At the r²SCAN level, the (1 2 2) Mo₅Ir₃ surface (Amm2, No. 38) shows a surface energy of 2.72 J/m².
According to HSE06, KUS₃ (Pnma, No. 62) has a calculated least direct gap of 2.13 eV and a calculated band gap with spin-orbit coupling of 1.89 eV.